DFT results

r2SCAN with HSE06 band edges predicts that a Rh-on-Al substitution (Rh$_{\mathrm{Al}}$) in luzonite AlGa$_{3}$As$_{4}$ (space group P$\bar{4}$3m) (ordered phase of the alloy) (remark: a lower state may be missing; a charge may not be stable) has a ZPL position for electron capture by a center of charge +1 of 1.02 eV.
DD-RSH-CAM predicts that an As-on-Mg substitution (As$_{\mathrm{Mg}}$) in cubic magnesium zinc selenide (MgZn$_{7}$Se$_{8}$) (space group F$\bar{4}$3m) (ordered phase of the alloy) has a zero-phonon transition energy for hole capture by the q = 0 defect of 2.19 eV, an E$_{rel}$ (h⁺ capture at q = 0) of 0.88 eV, an average vibrational quantum for hole capture by a center of charge 0 of 13 meV, a lower bound on the electron–phonon coupling strength (Huang–Rhys S) for hole capture at defect charge 0 of 65.5, a classical NMP hole-capture barrier (initial charge state 0) of 0.49 eV and a photoluminescence peak energy for radiative recombination of a valence-band hole with the defect in charge state 0 of 1.31 eV.
r2SCAN with HSE06 band edges predicts that a Mn interstitial (Mn$_{\mathrm{i}}$) in monoclinic tungsten trioxide (WO$_{3}$) (space group P2$_{1}$/c) (remark: a lower state may be missing; a charge may not be stable) has a zero-phonon transition energy for hole capture by the q = +3 defect of 1.77 eV, an E$_{rel}$ (h⁺ capture at q = +3) of 1.43 eV, an average vibrational quantum for hole capture by a center of charge +3 of 41 meV, a lower bound on the electron–phonon coupling strength (Huang–Rhys S) for hole capture at defect charge +3 of 34.7 and a classical NMP hole-capture barrier (initial charge state +3) of 0.02 eV.
r2SCAN with HSE06 band edges predicts that Ru on Zr's site in Pb2ZrTiO6 (space group R3m) has a ZPL position for electron capture by a center of charge +1 of 2.06 eV, a structural relaxation energy after a defect of charge +1 captures an electron of 0.62 eV, an average phonon energy for electron capture in charge state +1 of 69 meV, a lower bound on the electron–phonon coupling strength (Huang–Rhys S) for electron capture at defect charge +1 of 9.0, a classical electron capture barrier ΔE$_{b}$ (initial charge +1) of 0.83 eV and an emission linewidth at 300 K for electron capture by the +1 charge state of 0.53 eV.
DD-RSH-CAM gives a Zn interstitial (Zn$_{\mathrm{i}}$) in 2H-molybdenum disulfide (space group P6$_{3}$/mmc) (remark: a lower state may be missing; this method missed its lab check on levels) a ZPL position for electron capture by a center of charge +2 of 0.81 eV, a structural relaxation energy after a defect of charge +2 captures an electron of 0.03 eV, a peak emission energy E$_{em}$ for electron capture at charge +2 (if radiative) of 0.78 eV and an emission linewidth at 300 K for electron capture by the +2 charge state of 0.10 eV.
r2SCAN+rVV10 with HSE06 band edges gives an O interstitial (O$_{\mathrm{i}}$) in stibnite antimony trisulfide (remark: a lower state may be missing) a ZPL position for electron capture by a center of charge +4 of 1.01 eV.
DD-RSH-CAM predicts that a Pb-on-Be substitution (Pb$_{\mathrm{Be}}$) in bromellite (beryllium oxide) has a ZPL position for electron capture by a center of charge +1 of 6.52 eV, a structural relaxation energy after a defect of charge +1 captures an electron of 1.24 eV, an average phonon energy for electron capture in charge state +1 of 102 meV, a lower bound on the electron–phonon coupling strength (Huang–Rhys S) for electron capture at defect charge +1 of 12.2, a classical electron capture barrier ΔE$_{b}$ (initial charge +1) of 5.60 eV and a peak emission energy E$_{em}$ for electron capture at charge +1 (if radiative) of 5.28 eV.
DD-RSH-CAM predicts that a K-on-Si substitution (K$_{\mathrm{Si}}$) in orthorhombic silicon carbodiimide nitride (Si$_{2}$CN$_{4}$) (space group Aea2) has a zero-phonon transition energy for hole capture by the q = -3 defect of 3.81 eV, an E$_{rel}$ (h⁺ capture at q = -3) of 1.03 eV, an average vibrational quantum for hole capture by a center of charge -3 of 107 meV, a classical NMP hole-capture barrier (initial charge state -3) of 1.89 eV, a photoluminescence peak energy for radiative recombination of a valence-band hole with the defect in charge state -3 of 2.79 eV and a photoluminescence linewidth at 300 K for recombination of a valence-band hole with the defect in charge state -3 of 0.79 eV.
HSE06 hybrid DFT gives a Zr-on-Cd substitution (Zr$_{\mathrm{Cd}}$) in zinc-blende cadmium telluride (space group F$\bar{4}$3m) a zero-phonon transition energy for hole capture by the q = +1 defect of 0.80 eV, an E$_{rel}$ (h⁺ capture at q = +1) of 0.27 eV, an average vibrational quantum for hole capture by a center of charge +1 of 17 meV, a lower bound on the electron–phonon coupling strength (Huang–Rhys S) for hole capture at defect charge +1 of 15.9, a classical NMP hole-capture barrier (initial charge state +1) of 0.26 eV and a photoluminescence peak energy for radiative recombination of a valence-band hole with the defect in charge state +1 of 0.53 eV.
r2SCAN with HSE06 band edges gives a vanadium-on-Dy substitution in cubic dysprosium oxide (substitutional on Wyckoff letter d (multiplicity 24), surrounded by 6 oxygen atoms averaging 2.28 Å away) (remark: this method missed its lab check on levels) a zero-phonon transition energy for hole capture by the q = 0 defect of 2.94 eV, an E$_{rel}$ (h⁺ capture at q = 0) of 1.11 eV, an average vibrational quantum for hole capture by a center of charge 0 of 59 meV, a lower bound on the electron–phonon coupling strength (Huang–Rhys S) for hole capture at defect charge 0 of 18.9, a classical NMP hole-capture barrier (initial charge state 0) of 0.75 eV and a photoluminescence linewidth at 300 K for recombination of a valence-band hole with the defect in charge state 0 of 0.67 eV.
DD-RSH-CAM predicts that a Mn-on-Al substitution (Mn$_{\mathrm{Al}}$) in cubic Al$_{8}$SbAs$_{7}$ (space group F$\bar{4}$3m) (ordered-alloy host, Wyckoff position 16e, coordinated by 3 As and 1 Sb (mean bond length 2.49 Å)) (remark: this method missed its lab check on levels) has a ZPL position for electron capture by a center of charge 0 of 1.17 eV, a structural relaxation energy after a defect of charge 0 captures an electron of 0.14 eV, an average phonon energy for electron capture in charge state 0 of 35 meV, a lower bound on the electron–phonon coupling strength (Huang–Rhys S) for electron capture at defect charge 0 of 4.1, a classical electron capture barrier ΔE$_{b}$ (initial charge 0) of 1.85 eV and a peak emission energy E$_{em}$ for electron capture at charge 0 (if radiative) of 1.02 eV.
DD-RSH-CAM gives a vanadium-on-Hf substitution in zircon-type hafnium silicate (remark: this method missed its lab check on levels) a zero-phonon transition energy for hole capture by the q = -2 defect of 5.98 eV, an E$_{rel}$ (h⁺ capture at q = -2) of 1.22 eV, an average vibrational quantum for hole capture by a center of charge -2 of 77 meV, a lower bound on the electron–phonon coupling strength (Huang–Rhys S) for hole capture at defect charge -2 of 15.8, a classical NMP hole-capture barrier (initial charge state -2) of 4.63 eV and a photoluminescence peak energy for radiative recombination of a valence-band hole with the defect in charge state -2 of 4.75 eV.